First-principles data

## Ce2H2BrCl3 (P3m1)
r2SCAN+rVV10 results
effective density of valence states at 300 K: 1.4e+21 per cm³
distance to the next valence band of its spin: 0.08 eV
distance to the valence top of the other spin: 2.46 eV

## orthorhombic MoMn₂NaF₈ (Cmmm, No. 65)
r2SCAN+U results
effective density of valence states at 300 K: 6.4e+20 per cm³
distance to the next valence band of its spin: 0.11 eV
distance to the valence top of the other spin: 0.36 eV